At the PBEsol level, LuScCu2O2Se2 (P4mm) shows a volume per atom of 15 Å³ per atom.

According to WC, Fe<sub>4</sub>PtPd (F-43m, no. 216) (up-up-down-down antiferromagnetic order) has a net magnetic moment μ of 0.0 μ_B/atom.